Calculated properties

tetragonal intermetallic VFeAl (I4mm)
functional: r²SCAN
Curie-Weiss temperature θ_CW: -511 K

V4MoSb4 (I4/m)
functional: r²SCAN
Curie-Weiss temperature θ_CW: 7.9 K

tetragonal intermetallic ScCoSn (P4/nmm)
functional: r²SCAN
remark: With all its spins parallel, the crystal lies 24 meV per spin above this order in r2SCAN, which is far less than in the model. So its spins don't follow the model, and none of these values can be relied on
Curie-Weiss temperature θ_CW: -66 K

Nb2CrFe (Fm-3m)
functional: r²SCAN
Curie-Weiss temperature θ_CW: -44 K

tetragonal intermetallic Sc6RuCu (I4/mmm)
functional: r²SCAN
Curie-Weiss temperature θ_CW: 278 K

hexagonal RaSrMn2O6 (radium strontium manganese oxide) (P63/mmc)
functional: r²SCAN
Curie-Weiss temperature θ_CW: -321 K

hexagonal intermetallic Mn3Ir (P63/mmc)
functional: r²SCAN
Curie-Weiss temperature θ_CW: -2230 K

monoclinic B2EuS4 (P21/c)
functional: r2SCAN+U
Curie-Weiss temperature θ_CW: 1.3 K

cubic La4Os6O19 (lanthanum osmium oxide) (I23)
functional: r²SCAN
Curie-Weiss temperature θ_CW: 77 K

tetragonal intermetallic MoFe2Ni (P4/mmm)
functional: r²SCAN
Curie-Weiss temperature θ_CW: 350 K

tetragonal intermetallic CrCo2Zn (P4/mmm)
functional: r²SCAN
remark: With all its spins parallel, the crystal lies 16 meV per spin above this order in r2SCAN, which is far less than in the model. So its spins don't follow the model, and none of these values can be relied on
Curie-Weiss temperature θ_CW: -593 K

monoclinic intermetallic Zr2Cr3Fe (C2/m)
functional: r²SCAN
Curie-Weiss temperature θ_CW: -988 K

tetragonal BaCu2EuF2S2 (P4mm)
functional: r2SCAN+U
Curie-Weiss temperature θ_CW: 0.74 K

V2MoAu (P4/nmm)
functional: r²SCAN
Curie-Weiss temperature θ_CW: 49 K

orthorhombic NbCoP (niobium cobalt phosphide) (Pnma)
functional: r²SCAN
Curie-Weiss temperature θ_CW: 379 K

cubic ScFe3C (scandium iron carbide) (Pm-3m)
functional: r²SCAN
remark: With all its spins parallel, the crystal lies 20 meV per spin above this order in r2SCAN, which is far more than in the model. So its spins don't follow the model, and none of these values can be relied on
Curie-Weiss temperature θ_CW: 580 K

cubic intermetallic TiCo2Zn (Fm-3m)
functional: r²SCAN
remark: The state that began with all its spins parallel has lost its moments, and lies 40 meV per spin above this order in r2SCAN, which is far less than parallel spins do in the model. So its spins don't follow the model, and none of these values can be relied on
Curie-Weiss temperature θ_CW: -204 K
spin wave (SW) bandwidth W_SW: 389 meV
maximum magnon velocity: 91 km/s

Y5Co2Ag (I4/mcm)
functional: r²SCAN
Curie-Weiss temperature θ_CW: 109 K

triclinic CsAg2IrCl8 (cesium silver iridium chloride) (P-1)
functional: r²SCAN
Curie-Weiss temperature θ_CW: 102 K

Ca3Ni2O6 (I4/mmm)
functional: r²SCAN
Curie-Weiss temperature θ_CW: 165 K

tetragonal intermetallic Co4AuAl5 (P4/mmm)
functional: r²SCAN
remark: The state that began with all its spins parallel has moments of quite other sizes, and lies 11 meV per spin above this order in r2SCAN, which is far less than in the model. So its spins don't follow the model, and none of these values can be relied on
Curie-Weiss temperature θ_CW: 13 K

orthorhombic intermetallic CrMn5 (Cmmm)
functional: r²SCAN
Curie-Weiss temperature θ_CW: -2370 K

rhombohedral intermetallic Ca2LaNi3Pt6 (R-3m)
functional: r²SCAN
Curie-Weiss temperature θ_CW: 174 K

Ti3Sn (Pm-3n)
functional: r²SCAN
Curie-Weiss temperature θ_CW: 385 K

trigonal LaNiIrO6 (lanthanum nickel iridium oxide) (P312)
functional: r²SCAN
Curie-Weiss temperature θ_CW: -65 K

EuB6 (Pm-3m)
functional: r2SCAN+U
Curie-Weiss temperature θ_CW: 12 K
experiment: Curie-Weiss temperature = 15 K (magnetic susceptibility)

cubic intermetallic Nb3Fe (Pm-3n)
functional: r²SCAN
Curie-Weiss temperature θ_CW: -57 K

monoclinic Cu2GeNiS4 (C2)
functional: r²SCAN
Curie-Weiss temperature θ_CW: -31 K

cubic CsNa4Cu3Cl12 (cesium sodium copper chloride) (Im-3)
functional: r²SCAN
Curie-Weiss temperature θ_CW: 4.6 K

hexagonal CoS
functional: r²SCAN
Curie-Weiss temperature θ_CW: 130 K
experiment: Curie-Weiss temperature = -645 K

tetragonal intermetallic Ti3Nb2 (I4/mmm)
functional: r²SCAN
Curie-Weiss temperature θ_CW: 216 K

CaEu2AsBr3 (P4/mmm)
functional: r2SCAN+U
Curie-Weiss temperature θ_CW: -13 K